First-principles data

KLaTc2O6 in Pmma
functional: r2SCAN+rVV10
net magnetic moment μ: 0.00 μ_B/atom

potassium iron selenide (KFeSe2) in C2/c, No. 15
functional: GGA-PBE
net magnetic moment μ: 0.00 μ_B/atom

KCoO2 in Ima2
functional: r2SCAN+U
net magnetic moment μ: 0.00 μ_B/atom

Ag2EuSiSe4 in I222, No. 23
functional: r2SCAN+rVV10
remark: the magnetic order is undecided
net magnetic moment μ: 0.00 μ_B/atom

RhCuAl intermetallic in P2/m, No. 10
functional: r²SCAN
net magnetic moment μ: 0.00 μ_B/atom

Mg4TlBi3 intermetallic in P4/mmm, No. 123
functional: r²SCAN
net magnetic moment μ: 0.00 μ_B/atom

NdZnSbO in P4/nmm
functional: r²SCAN
remark: 4f moments left out
net magnetic moment μ: 0.00 μ_B/atom

zinc beryllium oxide (ZnBeO2) in P4_12_12, No. 92
functional: GGA-PBE
net magnetic moment μ: 0.00 μ_B/atom

Ti2OsPt3Zn2 in R3m
functional: r²SCAN
net magnetic moment μ: 0.00 μ_B/atom

NH3Se2Br2 in P-1
functional: r2SCAN+D4
net magnetic moment μ: 0.00 μ_B/atom

silver chromium sulfide (AgCrS2) in Fd-3m, No. 227
functional: r2SCAN+rVV10
net magnetic moment μ: 0.75 μ_B/atom

Li2SiP2 in I-42d, No. 122
functional: HSE
net magnetic moment μ: 0.00 μ_B/atom